compound, space group, functional, lowest optical phonon at the zone centre (negative if imaginary) [cm⁻¹]
NiPt2Ta, #139, MACE-MPA-0 (machine-learned potential), 106.7